When Hf4SnS3Se7 in P3m1 is calculated with LDA (remark: doubtful: it includes the strain energy of another functional's geometry), the formation energy is -1.2 eV/atom.